Calculated properties

DFT (PBEsol) predicts that HfAuGa [F-43m] has a signed birefringence (n<sub>ε</sub> − n<sub>ω</sub>) of 0.000.